1. Pd12Cu3Sb4 (0001) surface (space group No. 176): PET-MAD, on structures that it relaxed and DFT didn't (remark: on (0001), next to Pd) barrier to splitting adsorbed H2 by a learned potential, which relaxed the structures 0.09 eV, transition-state energy for splitting H2 by a learned potential, which relaxed the structures -0.16 eV